First-principles data

When the recoil ejection of Ru from the surface of initially bare Ru(0001), then modified (added O: 7.9 per nm²) (kick along the outward normal to the Ru atom, which has 9 Ru-Ru and 2 Ru-O bonds to the surface and lies 1.16 Å below the highest atom, 0.76 nm² cell at 0 K, one trajectory after a recoil of 11.2 eV) is calculated with r2SCAN molecular dynamics, the net upward shift of the ruthenium atom 118.82 fs into the trajectory is 3.54 Å, the net upward shift of the ruthenium atom 154.82 fs into the trajectory is 4.01 Å and the net upward shift of the ruthenium atom 208.81 fs into the trajectory is 4.52 Å.